formula; system; method; remark; result
Ir(EtCp)(cod) adsorbed on Ir(111) precovered with 5.6 CO per nm²; 1.61 nm² cell, cod: 1,5-cyclooctadiene; r²SCAN+rVV10//rev-vdW-DF2; the same calculation in rev-vdW-DF2 missed its lab check on clean surfaces; "adsorbate binding energy (negative = attractive) -1.77 eV; change in adsorption energy relative to the clean surface (positive = weaker binding) -0.11 eV"
O3 adsorbed on Ru(0001) precovered with 1.9 chd per nm²; 1.59 nm² cell, chd: 1,3-cyclohexadiene; rev-vdW-DF2; "this method missed its lab check on clean surfaces; includes a transfer of charge that depends on the cell, and is probably overstated; an adsorbed state may be short-lived; only a state on top of the layer, and a chemisorbed one may have been missed; it may split as it lands"; adsorbate binding energy (negative = attractive) -1.21 eV
EtSH adsorbed on AlN(10-10), with one NH2 on each top Al and one H on each top N; undissociated, 1.08 molecules/nm²; rev-vdW-DF2//r²SCAN+rVV10; not checked against measurements; electronic adsorption energy ΔE_ads, exothermic negative -0.41 eV
SiH3CH3/Si-terminated TaSi2(10-12) with an I precoverage of 6.5 nm⁻²; A = 1.53 nm²; r²SCAN+rVV10//rev-vdW-DF2; "the same calculation in rev-vdW-DF2 missed its lab check on clean surfaces; the surface itself rearranges; an adsorbed state may be short-lived"; adsorbate binding energy (negative = attractive) -0.28 eV
MgCp2 adsorbed on hydroxylated rutile SnO2(110), with 4.7 terminal OH and 4.7 bridging OH per nm²; undissociated, 0.78 molecules/nm²; rev-vdW-DF2//r²SCAN+rVV10; "not checked against measurements; partly dissociated, with a bond stretched by over 18%; the gap nearly closes, so it's sensitive to the cell and method; depends on the slab's thickness"; electronic adsorption energy ΔE_ads, exothermic negative -1.13 eV
Rh(EtCp)(cod) adsorbed on Rh(111) precovered with 7.6 O per nm²; 1.57 nm² cell, cod: 1,5-cyclooctadiene; r²SCAN+rVV10//rev-vdW-DF2; "the same calculation in rev-vdW-DF2 missed its lab check on clean surfaces; includes a transfer of charge that depends on the cell, and is probably overstated; the layer has a lower arrangement that the search missed; the search may have missed a lower arrangement of the layer; the slab's lower magnetic state isn't used"; adsorbate binding energy (negative = attractive) -1.56 eV
Al(Me-amd)(CH3)2 adsorbed on Al/Cu-terminated η2-CuAl(001) (axes b < c < a); Me-amd: N,N'-dimethylacetamidinate; optB88-vdW//rev-vdW-DF2; the same calculation in rev-vdW-DF2 missed its lab check; "adsorbate binding energy (negative = attractive) -2.12 eV; formation energy ΔEf with respect to solid aluminum and gaseous CH4, NH3 and H2 2.17 eV"
Ti(OiPr)4 adsorbed on amorphous Al2O3 with 7.2 F per nm²; undissociated, 0.45 molecules/nm²; r²SCAN+rVV10; "not checked against measurements; one small patch, and a learned potential made the glass; the surface is metastable, as it has a lower form; a bond of the surface opens"; electronic adsorption energy ΔE_ads, exothermic negative -2.97 eV